We ran r²SCAN+U on Li2CrSnF6 [P1, No. 1] and found that its net magnetic moment μ is 0.0 μB per atom.
When V2RhIr5 [Amm2, No. 38] is calculated with DFT-r2SCAN, the net magnetic moment μ is 0.0 μB per atom.